Compound & Space group & Case & Method & Remark & Total magnetic moment per atom [μB/atom] \\
\hline
B2 CoHf & - & - & WC & - & 0.40 \\
monoclinic Zr2CuPdAl2 & #12 & - & LDA & - & 0.00 \\
trigonal SrMn2P2 & #164 & on the lattice of CaMn2P2 & r²SCAN & - & 1.16 \\
Gd2MnCo2 & Immm & - & GGA-PBEsol & not the ground state & 3.39 \\